First-principles data

At the rev-vdW-DF2 level, a (105)-oriented surface of Tl2K2OBr2 [I4/mmm, tetragonal] (remark: perhaps lowered by a distortion) shows a surface energy per unit area of 0.18 J/m^2.
According to r2SCAN+rVV10, a (310)-oriented surface of Pt3YS4 [Pm-3n, cubic] (another termination) has a surface energy per unit area of 1.31 J/m^2.
At the r2SCAN+rVV10 level, a (221)-oriented surface of Rh3MgH4 [Pm-3m, cubic] shows a surface energy per unit area of 1.48 J/m^2.
At the r2SCAN+rVV10 level, a (0001)-oriented surface of AuLaSb [P6_3/mmc, hexagonal] shows a surface energy per unit area of 1.28 J/m^2.
At the DFT (r2SCAN) level, a (010)-oriented surface of Nb2NaO4 [Pmm2, orthorhombic] (another termination) shows a surface energy per unit area of 0.97 J/m^2.
At the DFT (r2SCAN) level, a (111)-oriented surface of double perovskite barium magnesium tungstate [Fm-3m, cubic] shows a surface energy per unit area of 1.24 J/m^2.
According to r2SCAN+rVV10, a (110)-oriented surface of γ-lithium metaborate has a surface energy per unit area of 1.05 J/m^2.
According to DFT (r2SCAN), a (10-12)-oriented surface of SnSc2C [P6_3/mmc, hexagonal] has a surface energy per unit area of 1.40 J/m^2.
According to DFT (PBE), a (110)-oriented surface of Ta3NaN5 [Cmcm, orthorhombic] has a surface energy per unit area of 0.96 J/m^2.
At the DFT (PBE) level, the (111) surface of C15 LaOs2 [Fd-3m] shows a surface energy per unit area of 1.30 J/m^2.
At the DFT (PBE) level, a (103)-oriented surface of Fe2ThSi2 [I4/mmm, tetragonal] (spin-restricted) shows a surface energy per unit area of 1.81 J/m^2.
At the DFT (PBE) level, a (11-20)-oriented surface of AuKGe [P6_3/mmc, hexagonal] shows a surface energy per unit area of 0.33 J/m^2.